First-principles data

According to GGA-PBEsol, the band of the Si-O stretch of O bonded to Hf and Si (mixed with the bend of OH bonded to Hf and Si; one mode per cell) at the reacting site after the step O-HfCl3* + N2H4 → O-HfCl2(NHNH2)* + HCl (earlier: HfCl4 binds at O-H and loses Cl as HCl) on (101) surface of α-cristobalite SiO2 with 4.9 Q³ silanols/nm² (cell covering 1.6 square nanometres) (remark: not checked against measurements; the product may have lower forms; rough, from few k-points) has a sum of the two in-plane components of the infrared intensity per cell of 340 km/mol.
According to r²SCAN, an O vacancy (charge +1; the missing O was bonded to 2 In, 1 Ga and 1 Zn; nearest metals In at 2.1 Å, In at 2.2 Å, Ga at 2.4 Å, Zn at 2.5 Å and In at 3.2 Å) in InGaZnO4 in the amorphous state (remark: not checked against measurements; a learned potential made the glass; this form is never the stable one in HSE06) has a square root of the second central moment of the full EPR spectrum due to In, Ga and H hyperfine interactions of 290.3 mT, a second-moment width √M2 of the full In, Ga and H ESR hyperfine envelope omitting the nucleus with the largest share of M2 of 136.5 mT and a PR_spin (fraction of cell, ≈170 atoms) of 0.061.
According to r²SCAN, an extra Ca atom in H-free amorphous silicon oxycarbide with 9% C (in charge state +2, EF = (E_VBM + E_CBM)/2, averaged over the most favourable site per cell) (remark: not checked against measurements; the glass is a bond-switching model) has a solution energy relative to bulk Ca of -1.99 eV and a solution energy (atomic Ca reference) of -4.09 eV.
According to r2SCAN+rVV10, the reaction Y-O + H2O → Y-OH + H-O of one molecule with one Y-O bond in Y2O3 in the amorphous state (at one 2.27 Å bond picked for a low product and as typical, with the attacked Y bonded to 7 O, and the leaving O to 4 Y at angles of 93°, 123° and 133° to the bond) (remark: a learned potential made the glass; other bonds change too; the attacked bond doesn't fully break) has a ΔE_ZPE at the TS (vs. free gas + empty glass) of 0.01 eV and a ΔE_ZPE for the reaction (starting from the free gas and the empty glass) of 0.09 eV.
According to HSE, Ca3Ag8 (space group #229) (structure optimized with r2SCAN) has a G/A (ballistic) across (001) of 0.372 ×10¹⁵ S/m², a G/A (ballistic) across (110) of 0.377 ×10¹⁵ S/m² and a G/A (ballistic) across (111) of 0.382 ×10¹⁵ S/m².
At the r²SCAN level, polar orthorhombic (Pca21) Hf0.5Zr0.5O2 (clamped to the polar phase's (001) plane at +2% biaxial strain, in its own lowest orientation, one quasi-random Hf16Zr16O64 cell) (remark: not checked against measurements) shows a relative energy (polar Pca2_1 film = 0) of -12.3 meV per formula unit.
At the optB88-vdW//rev-vdW-DF2 level, the reaction TiF* → Ti* + F* on Si-terminated C49-TiSi2(021) (axes a < c < b) (remark: this method puts whole depositions too far uphill) shows a reaction energy for separately adsorbed reactants and products of 0.91 eV.
According to scalar-relativistic CCSD(T), an isolated pair of neutral Rb and Pt atoms (lowest electronic state found, relative to the separate atoms) (remark: not checked against measurements; lacks spin-orbit coupling, which matters here) has an interatomic potential energy U(r) at r = 1.1 Å of 147.2 eV, an interatomic potential energy U(r) at r = 1.2 Å of 92.59 eV, an interatomic potential energy U(r) at r = 1.3 Å of 58.38 eV, an interatomic potential energy U(r) at r = 1.4 Å of 36.52 eV, an interatomic potential energy U(r) at r = 1.5 Å of 22.42 eV and an interatomic potential energy U(r) at r = 1.6 Å of 13.32 eV.
At the transition-state theory on rev-vdW-DF2//r2SCAN+rVV10 level, the reaction Hf(MeCp)2Me(OMe) → C14H19HfO* + H* (by C-H scission; Hf(MeCp)2Me(OMe) = methoxo(methyl)bis(methylcyclopentadienyl)hafnium) at a full inhibitor layer of trimethoxy(propyl)silane (bound by Si(nPr)(OMe)3 → SiC6H15O3* + ½ H2; 1.9 per nm²), less one molecule per cell, on clean Ru(0001) surface (cell footprint 1.57 nm², gas pressure set to 10 Pa) (remark: not checked against measurements; an unconfirmed saddle; assumes that the H is carried off; other bonds change too; with estimated vibrations) shows a log10(net TOF / s⁻¹) at 150 °C, without competing reactions of 1.7, a log10(net TOF / s⁻¹) at 250 °C, without competing reactions of 1.5 and a log10(net TOF / s⁻¹) at 350 °C, without competing reactions of 0.6.
According to r²SCAN, an added Al atom (bonded to 1 O at 1.87 Å and 10 W at 2.69 to 3.19 Å; in the electrode's outer plane) at Al on W's site (in the electrode's outer plane) in a stack of monoclinic-phase HfO2(010) capacitor with W(110) electrodes and 5.6 excess O atoms per nm² (remark: one small model of the interface) has a ground-state Bader charge of Al of 1.59 e.
At the r2SCAN+rVV10 level, a gain peak (mostly the symmetric Sn-H stretch of SnH3 bonded to Si) in the infrared difference spectrum (after less before, reacting groups only, field normal to the surface, 20 cm-1 line width) of the step SnH4(g) → SnH3* + H* (at an adatom and the nearest rest atom (bare Si and bare Si)) on clean Si(111)-2×2 with adatoms (cell covering 1.5 square nanometres) (remark: the product may have lower forms) shows a harmonic normal-mode frequency of 1893 cm⁻¹.
According to rev-vdW-DF2, CHNH* dissociation into CH* and NH* on Ni(111) has a dTS(C-N), breaking bond of 1.82 Å, an imaginary frequency of the transition state (magnitude, rigid slab) of 559 cm⁻¹, a net Bader charge of the adsorbate at the transition state of -0.79 e and a ΔZPE‡ (forward) of -0.07 eV.